Within PBEsol on HSE06 geometries, Ga on Zn's site next to a vacancy of Zn in wurtzite ZnO in P63mc (charge 0, spin 1/2, about C1 symmetry, nucleus: Zn with 4 O at 1.94 to 2.00 Å, 2.0 Å from the atom with the most spin) is found to have a quadrupole coupling constant of ⁶⁷Zn of 11.5 MHz and an integrated spin magnetization in the atom's Voronoi volume of 0.013 electrons.

Within r²SCAN on HSE06 geometries, Sn on In's site next to a vacancy of Ga in InGaZnO4 in P2/m (Ga and Zn ordered in rows, charge -1, spin 1/2, on the In site with 6 O at a mean 2.19 Å, about C1 symmetry, nucleus: Zn with 4 O at 1.94 to 2.00 Å, 1.97 Å from the atom with the most spin) (remark: the sign means little, as η is near 1) is found to have a quadrupole coupling constant of ⁶⁷Zn of 10.5 MHz.